Simulation summary

Formula; Symmetry; System; Theory; DOS near EF (about ±0.4 eV) [states/eV per atom]
MgNi₂P₂; I4/mmm; Al dopant on a Ni site, sublattice concentration 1/10; hybrid DFT (HSE06); 0.219